Calculated properties

| Crystal | Space group | Theory | Result |
|---|---|---|---|
| Pb7SiTe8 | Fm-3m, no. 225 | r²SCAN+rVV10 | V/N 33.0 A^3/atom |
| Zr2CoSi2 | C2/m, no. 12 | r2SCAN meta-GGA | G 106 GPa; Young's modulus of elasticity 261 GPa |